DFT results

| compound | symmetry | case | theory | remark | result |
|---|---|---|---|---|---|
| Ga2La3Ge4 | - | (001) film, about 8 Å thick (on the ordered crystal's own axes), with Sn for the outermost Ga | DFT-HSE06 | - | theoretical VBM–CBM gap 0.00 eV |
| monoclinic SnMn4O8 | C2/m | - | DFT-r2SCAN | not the ground state | theoretical max. energy gap near E_F 0.625 eV; theoretical HOMO-LUMO energy gap ΔE_HL 0.625 eV |
| orthorhombic Sn3Sr5 | Fmmm | neutral missing Sr atom (5-fold site), 32-atom cell | DFT-r2SCAN | doubtful: the moment doesn't fit the electron count, so bands are partly filled on this k-mesh | net spin magnetization integrated over the cell 2.245 μB; largest atomic spin magnetic moment 0.165 μB |
| tetragonal Al2Ag2Ba (100) | I4/mmm | 8.9 Å film | MACE-MPA-0 (machine-learned potential) | - | E_surf 0.66 J/m² |
| trigonal Sn8InCuAu6 | P-3m1 | neutral Cu self-interstitial, 48-atom cell, from the pure elements | DFT-HSE06 | doubtful: it includes the strain energy of another functional's geometry | defect formation enthalpy ΔH_f 0.01 eV |
| cubic ZnPdRhY (110) | F-43m | 6.8 Å film | optB86b-vdW | doubtful: it includes the strain energy of another functional's geometry | E_surf 1.38 J/m² |
| BaCdOS | P63mc | (11-20) surface, 10.4 Å film | PBEsol+D3 | - | CBM depth below vacuum 2.13 eV |
| tetragonal Sn2Rh2Sr (100) | P4/nmm | 9.0 Å film | r2SCAN+SOC | - | theoretical VBM–CBM gap 0.00 eV |
| tetragonal Pt3Cr | I4/mmm | neutral interstitial O, 32-atom cell | DFT (LDA) | - | density of electronic states g(E) within roughly 0.4 eV on either side of the Fermi level 1.054 states/eV per atom; net spin magnetization integrated over the cell 0.003 μB; largest atomic spin magnetic moment 1.964 μB |
| triclinic TlThTe2Cl | P-1 | Se atom occupying a Cl lattice site, 1 in 6 | B3PW91 | - | theoretical max. energy gap near E_F 1.549 eV; largest atomic spin magnetic moment 0.317 μB |
| HfZr4C4N | I4/mmm | - | DFT-r2SCAN | - | formation energy from the elements -1.28 eV/atom |
| orthorhombic Ga4InPd3La2 | C222 | Pb atom occupying a Ga lattice site (site 1 of 3), 1 in 12 | v2-sregTM | - | density of electronic states g(E) within roughly 0.4 eV on either side of the Fermi level 0.549 states/eV per atom |